Computed values

high-pressure clinoenstatite (MgSiO3) (C2/c), -2.25% biaxial strain in the (001) plane; AM05; strain energy per atom: 8.076 meV per atom; mean biaxial stress (tension positive): -5.551 GPa
ordered Mg0.75Zn0.25O (P3m1, #156), uniaxial strain ε = -2% along [0001]; DFT-PBEsol; strain energy per atom: 2.413 meV per atom; axial stress under uniaxial loading (tensile positive): -2.897 GPa